Calculated properties

DFT-PBEsol gives the (001) monoclinic Y-Co-Pd compound Y$_{4}$CoPd surface (C2/c) (5.1 Å film) a surface energy of 1.04 J/m².